DFT-HSE06 run on MoAgCu₂ [Pmm2, no. 25] finished: minimum optical phonon frequency ω_min at the Γ point (imaginary modes negative) = 38.96 cm-1
MACE-MPA-0 (machine-learned potential) run on Ni₃S [Cmcm, no. 63], using the Pd₃S cell parameters finished: minimum optical phonon frequency ω_min at the Γ point (imaginary modes negative) = -59.67 cm-1
DFT-PBEsol run on AgAuCuSbTe4 [P222], on the lattice of AgAuCuVTe4 finished: minimum optical phonon frequency ω_min at the Γ point (imaginary modes negative) = 29.89 cm-1
vdW-DF2 run on YPb₂SbO₆ [C2/m, no. 12], +4.5% [001]/[010] shear strain finished: minimum optical phonon frequency ω_min at the Γ point (imaginary modes negative) = -25.38 cm-1
SevenNet-l3i5 (machine-learned potential) run on famatinite Cu₃SbS₄ [I-42m, no. 121], uniaxially strained by +2% along [100], zero transverse strain finished: minimum optical phonon frequency ω_min at the Γ point (imaginary modes negative) = 62.32 cm-1
r²SCAN+D3(BJ) run on AuSbS2 [Pm] finished: minimum optical phonon frequency ω_min at the Γ point (imaginary modes negative) = 59.81 cm-1
PET-OMat-S (machine-learned potential) run on InVO₄ [Cmcm, no. 63], +1.5% [010]/[001] shear strain finished: minimum optical phonon frequency ω_min at the Γ point (imaginary modes negative) = 100.4 cm-1
MACE-MPA-0 (machine-learned potential) run on MgZr₃C [Pm-3m, no. 221] finished: minimum optical phonon frequency ω_min at the Γ point (imaginary modes negative) = 125.0 cm-1
HSE12s run on Sr₂RuAlO₆ [Fm-3m, no. 225], +0.5% biaxial strain parallel to (001) (remark: not the ground state) finished: minimum optical phonon frequency ω_min at the Γ point (imaginary modes negative) = 50.56 cm-1
DFT-r2SCAN run on Ba₂AlTaO₆ [Fm-3m, no. 225], under 5 GPa finished: minimum optical phonon frequency ω_min at the Γ point (imaginary modes negative) = 147.0 cm-1, lattice thermal conductivity at 300 K, averaged over x, y and z = 11.65 W/m-K, direction-averaged lattice contribution to the thermal conductivity at 300 K with every element isotopically pure = 11.72 W/m-K
DFT-PBEsol run on TiPtO₄ [I4₁md, no. 109] finished: minimum optical phonon frequency ω_min at the Γ point (imaginary modes negative) = 101.4 cm-1
DFT-PBEsol run on A15 V3Ir [Pm-3n], +0.75% shear strain between [001] and [110] finished: minimum optical phonon frequency ω_min at the Γ point (imaginary modes negative) = 135.9 cm-1
EAM (force field) run on TiAg [Pmma, no. 51], +2.4% biaxial strain parallel to (010) finished: minimum optical phonon frequency ω_min at the Γ point (imaginary modes negative) = 55.89 cm-1
DFT-PBEsol run on PbSi2CGe2 [Imm2] finished: minimum optical phonon frequency ω_min at the Γ point (imaginary modes negative) = 42.06 cm-1
DFT-r2SCAN run on Rh₂CuGe [P4/mmm, no. 123] finished: minimum optical phonon frequency ω_min at the Γ point (imaginary modes negative) = 82.56 cm-1
DFT-PBEsol run on Pd2In3 [P-3m1], +2% uniaxial strain along [11-20], other dimensions held finished: minimum optical phonon frequency ω_min at the Γ point (imaginary modes negative) = 87.64 cm-1